Computed values

Q: What does r²SCAN give for a defect pair of substitutional Al on the Hf site and substitutional C on the O site in ordered Hf₀.₅Zr₀.₅O₂ in Pc (polar ortho. phase, Hf and Zr (001) planes stacked alternately, O site of coordination number 3, net charge 0, C1 defect symmetry)?
A: The d(C–O) at the defect is 1.487 angstrom, the interatomic distance d_Al–O from the defect Al, averaged over 2 adjacent O atoms is 1.792 angstrom and the total magnetic moment (spin contribution) is 1 Bohr magnetons.